Calculated properties

NiSn2 in Cmce, #64 was studied in r2SCAN, where its D(E_F) equals 0.39 per eV per atom. La2Pt3ZnSi4 in P-4m2, #115 was studied in r2SCAN, where its D(E_F) equals 0.34 per eV per atom. Within r2SCAN, BaPt2Sn in Pmmn, #59 is found to have a D(E_F) of 0.42 per eV per atom. Ba2CaTaO6 in C2/m, #12 was studied in r2SCAN, where its D(E_F) equals 0.57 per eV per atom. Zr2Zn16Ga in R3m, #160 was studied in r2SCAN, where its D(E_F) equals 0.22 per eV per atom. Tl3SbO7 in Cmcm, #63 was studied in r2SCAN, where its D(E_F) equals 0.029 per eV per atom. La4AuGa in P2_1/m, #11 was studied in r2SCAN, where its D(E_F) equals 0.96 per eV per atom. Within r2SCAN, Ti8PtAg3 in P4/mmm, #123 is found to have a D(E_F) of 0.52 per eV per atom.